Calculated properties

La8Ge5As (I-4), neutral C interstitial, 28-atom cell by r²SCAN+SOC → DOS near E_F (about ±0.4 eV) 0.549 states/eV per atom
Ti2NbMn3 (P4/mmm) by r²SCAN (remark: doubtful) → DOS near E_F (about ±0.4 eV) 0.688 states/eV per atom, spin polarization ratio near the Fermi energy -49.54 %, highest spin moment of any atom 2.912 Bohr magnetons
TiTaCo2 (P4/mmm) by MGGAC → DOS near E_F (about ±0.4 eV) 0.696 states/eV per atom
Sc5Sb4Bi (Immm), neutral Sc interstitial (Sc_i), simulation box of 30 atoms by r²SCAN+SOC → DOS near E_F (about ±0.4 eV) 0.392 states/eV per atom
1T-HfTe2 (P-3m1) by SCAN+rVV10 → DOS near E_F (about ±0.4 eV) 0.220 states/eV per atom
strontium gold zinc silicide (SrAuZnSi2) (I-4m2) by r²SCAN+SOC → DOS near E_F (about ±0.4 eV) 0.224 states/eV per atom
intermetallic MgScRhZn (F-43m), Pd on the Rh site (Pd_Rh), 1/8 substitution by DFT-LDA → DOS near E_F (about ±0.4 eV) 0.613 states/eV per atom
D019 WCo3 (P63/mmc) by HSEsol → DOS near E_F (about ±0.4 eV) 0.343 states/eV per atom, spin polarization ratio near the Fermi energy 9.90 %, highest spin moment of any atom 1.080 Bohr magnetons
Zr4CoPd (P4/mcc), neutral Co-on-Pd antisite, 24-atom cell by r²SCAN → DOS near E_F (about ±0.4 eV) 1.132 states/eV per atom
cobalt aluminum silicide (CoAl6Si2) (P31m), neutral Al on the Si site (Al_Si), simulation box of 27 atoms by vdW-DF2 → DOS near E_F (about ±0.4 eV) 0.258 states/eV per atom
copper tin arsenide (Cu5SnAs) (P4/mmm) by GGA-PBEsol → DOS near E_F (about ±0.4 eV) 0.267 states/eV per atom
Mo2NiAl9 (P1), neutral Al vacancy (site 5 of 5), 36-atom cell by HSE12s (remark: doubtful: the average over energy may be far from the value at the Fermi level itself, and can even change the other way) → DOS near E_F (about ±0.4 eV) 0.371 states/eV per atom
Sc5BiSe4 (Immm), neutral Se vacancy (site 2 of 2), 30-atom cell by r²SCAN+SOC → DOS near E_F (about ±0.4 eV) 0.592 states/eV per atom
LaAuGa2 (R-3m) by GGA-PBEsol → DOS near E_F (about ±0.4 eV) 0.478 states/eV per atom
calcium bismuth oxide (Ca2BiO4) (Fd-3m), neutral Bi monovacancy (V_Bi), simulation box of 56 atoms by mBEEF → DOS near E_F (about ±0.4 eV) 0.238 states/eV per atom
intermetallic IrCo5Al2 (Amm2), Pd on the Ir site (Pd_Ir), 1/4 substitution by r²SCAN (remark: doubtful: the cells may differ in a second way, such as a distortion that only some of them made, so their differences needn't come from the stated change) → DOS near E_F (about ±0.4 eV) 0.852 states/eV per atom, spin polarization ratio near the Fermi energy -67.29 %, M_tot per cell 32.91 Bohr magnetons, highest spin moment of any atom 1.837 Bohr magnetons
omega-WB2 by GAM → DOS near E_F (about ±0.4 eV) 0.257 states/eV per atom
niobium telluride (Nb5Te4) (I4/m), La on the Nb site (La_Nb) (12-fold site), 1/15 substitution by HSE → DOS near E_F (about ±0.4 eV) 0.486 states/eV per atom
Ta11Ru (C2/m) by HSE → DOS near E_F (about ±0.4 eV) 0.845 states/eV per atom
MoAl5 (P6322), Nb substituting for Al (site 2 of 3), 1 in 40 by N12 → DOS near E_F (about ±0.4 eV) 0.260 states/eV per atom
Y2MnGa8 (Cmmm), Sr substituting for Y, 1 in 6 by GGA-PBEsol → DOS near E_F (about ±0.4 eV) 0.483 states/eV per atom, spin polarization ratio near the Fermi energy -31.01 %, M_tot per cell 5.374 Bohr magnetons, highest spin moment of any atom 1.952 Bohr magnetons
intermetallic Ag4GaSn (C2/m), neutral Ag monovacancy (V_Ag) (next to 7 Ag, 1 Ga and 4 Sn), simulation box of 24 atoms by HSE → DOS near E_F (about ±0.4 eV) 0.246 states/eV per atom
intermetallic V11Ir (C2/m) by r²SCAN → DOS near E_F (about ±0.4 eV) 1.208 states/eV per atom
yttrium scandium selenide (YScSe2) (R-3m), Te on the Se site (Te_Se), 1/14 substitution by r²SCAN+D3(BJ)-ATM → DOS near E_F (about ±0.4 eV) 0.542 states/eV per atom